1. gas-phase ligand exchange MoH2(EtCp)2 + SiH3N(CH3)2 → MoH(N(CH3)2)(EtCp)2 + SiH4: ωB97X-D3(BJ) ΔS‡(298 K, 1 bar) relative to separated reactants on the singlet surface -227.8 J/(mol K), zero-point energy of the singlet transition state relative to the separated reactants 8.5 kJ mol⁻¹
2. a-GeSe2, one Xe atom, at one cell's lowest site, centred 3.24 Å from the nearest atom of the undisturbed glass, closest contact Xe to Se 3.78 Å: rev-vdW-DF2 on r2SCAN+rVV10 geometries (remark: not checked against measurements; a learned potential made the glass) ΔE_sol (free gas → dissolved state, negative if exothermic) -0.19 eV
3. amorphous In-Zn oxide (In:Zn = 2:1), Zn atom (bonded to 4 O; 2.67 Å from the defect) at an O vacancy holding one H (charge +1; as H on metal; the missing O was bonded to 3 In and 1 Zn; nearest metals In at 2.1 Å, In at 2.2 Å, In at 2.5 Å, Zn at 2.7 Å and In at 3.6 Å): LAK on r2SCAN geometries (remark: such values missed their lab check; a learned potential made the glass; includes a lasting rearrangement of the glass) ⁶⁷Zn quadrupole coupling constant (C_Q) 35.5 MHz
4. titanium(IV) carbide (#225), point defect Bi_C: DFT (r2SCAN) net Bader charge of bismuth -0.35 e, local magnetic moment on Bi 0 μB, relaxation volume 22.5 Å³, closest Bi-Ti contact 2.47 Å, closest Bi-C contact 3.09 Å
5. reaction MoO2(acac)2* → MoO2(CH3C(O)CC(CH3)O)(acac)* + H* on Mo(110) precovered with 4.6 H per nm², 1.75 nm² cell, acac: acetylacetonate: harmonic transition-state theory on optB88-vdW//rev-vdW-DF2 (remark: the same calculation in rev-vdW-DF2 missed its lab check on clean surfaces' barriers; may be too fast, as any rise to the separated fragments isn't counted) log10 of the unblocked reaction probability per gas-surface encounter at 300 °C (no blocking by the layer) 0.0
6. bilayer of GaSe-type GaInTe2 (Te-Ga-In-Te from the bottom) on GaSe-type GaInTe2 (Te-In-Ga-Te from the bottom) in AbbA AbbA stacking, sites lettered from the bottom, anions in capitals: rev-vdW-DF2 (remark: not checked against measurements; sensitive to the choice of valence shells) E − E(AbbA BccB) 100.02 meV per unit cell, van der Waals gap (distance between facing atomic planes) 4.215 Å
7. 3C-SiC (F-43m), B on C's site next to interstitial H, 3C polytype, charge +1, spin 1/2, about C2v symmetry, nucleus: Si with 3 C at 1.87 to 1.88 Å and 1 B at 2.01 Å, 2.01 Å from the atom with the most spin, mean of 2 alike: DD-PBE0 on HSE06 geometries (remark: probably depends on the cell's size; the isotropic part lacks core polarization) isotropic HFCC of ²⁹Si 6.83 MHz, anisotropic ²⁹Si hyperfine constant b (A∥ = a + 2b) -9.84 MHz
8. amorphous In-Ga-Zn oxide (In:Ga:Zn = 4:1:1), O atom (bonded to 4 In; 2.74 Å from the defect) at an O vacancy with one H 3.5 Å away (charge -1; as H on metal; the missing O was bonded to 2 In and 1 Ga; the metals nearest to the vacant site are In at 1.7 Å, In at 1.8 Å, In at 2.1 Å, In at 3.0 Å and In at 3.6 Å): DFT (r2SCAN) (remark: such values missed their lab check; a learned potential made the glass; it may ionize in a larger cell; metals trap two of the electrons, and in HSE06 such forms are almost never as stable as charge +1) ¹⁷O quadrupolar coupling constant C_Q 3.19 MHz, asymmetry ηQ of the quadrupole coupling tensor 0.76
9. germanium (#227), ordered alloy with S on 1 of 16 Ge sites, neutral Ge15S cell of symmetry R3m, in tension along [111], other stresses relaxed: HSE06 on r2SCAN geometries (remark: not checked against measurements; a rough estimate, from a coarse k-mesh; earlier instabilities weren't tested) theoretical tensile strength (estimated at the strain of the r2SCAN stress peak) 10.7 GPa
10. α-cristobalite SiO2(101) surface with 4.9 single silanol groups/nm², reaction O-H* + W(NtBu)2(NMe2)2 → O-W(NtBu)(NHtBu)(NMe2)2* (addition across a double bond), 1.63 nm² cell: HSE06-D3(BJ)//r2SCAN+rVV10 (remark: not checked against measurements) forward barrier from the adsorbed state 0.37 eV, TS energy relative to isolated reactants -0.83 eV, Ea,rev 0.66 eV, overall Ea (max. rise from any state to a later state) 0.37 eV
11. amorphous Ga-Zn oxide (Ga:Zn = 5:1), Ga atom (bonded to 4 O at 1.80 to 1.88 Å), defect-free, quenched sample 6: HSE06 on r2SCAN geometries (remark: such values missed their lab check; a learned potential made the glass) C_Q (e²qQ/h) of ⁷¹Ga -12.3 MHz
12. cubic La2O3 (Ia-3), interstitial Ag: hybrid DFT (HSE06) (remark: this charge state isn't settled) nearest-neighbour Ag–O distance, charge state -2 2.79 Å
13. solid Cr(C6H7N)(CO)3 (C6H7N has SMILES Nc1ccccc1), molecular crystal, space group P-1, 2 formula units per primitive cell: r2SCAN-D4//rev-vdW-DF2 (remark: the same calculation in rev-vdW-DF2 missed its lab check on differences between like compounds) static sublimation energy without vibrational contributions 124.5 kJ mol⁻¹, enthalpy of sublimation at 298 K 118.2 kJ mol⁻¹, ΔE_disp (D4 part of the static sublimation energy) 52.2 kJ mol⁻¹
14. amorphous InGaZnO4 with 6.9 OH per nm², band of the antisymmetric N-C stretch of CH3 bonded to N (mixed with the rock of CH3 bonded to N; one mode per cell) at the reacting site before the step O-H* + O-SiMe2(NMe2)* → (O)2SiMe2* + HNMe2 (earlier: SiMe2(NMe2)2 binds at O-H and loses NMe2 as HNMe2), 1.2 nm² cell: rev-vdW-DF2 (remark: not checked against measurements; one small patch, and a learned potential made the glass) IIR per cell (E ⊥ surface) 0.0 km/mol
15. clean NiSi(010) (Pnma setting, b the shortest axis), C atom (bonded to 3 H and N; one of 6 alike) of intact adsorbed HfCp(NMe2)3, coverage 0.44 per nm²: PBEsol ΔSCF on r2SCAN+rVV10 geometries (remark: not checked against measurements; the thin slab distorts; the surface is metastable, as it has a lower form) work-function-corrected C 1s BE shift (adsorbate-free surface Φ added) relative to C coordinated to 3 H and one N in tris(dimethylamino)cyclopentadienylhafnium vapor -0.27 eV
16. alpha-Al2O3 (R-3c), Hf on Al's site next to interstitial H, net spin 0 μB at charge +2 and 1 μB at charge +1, in a metastable form at charge +2: hybrid DFT (HSE06) (remark: one charge is never the lowest (negative U); the pair isn't bound at some charges; one vibration describes it poorly; such values missed their lab check) HR factor, q = +2, starting at the q = +1 geometry 36, effective vibrational energy ħΩ of the charge +2 state along the +2/+1 configuration coordinate 131 meV, HR factor, q = +1, starting at the q = +2 geometry 36, effective vibrational energy ħΩ of the charge +1 state along the +2/+1 configuration coordinate 56 meV, 0 K emission peak width (FWHM) for capture of a CBM electron by the +2 charge state 0.60 eV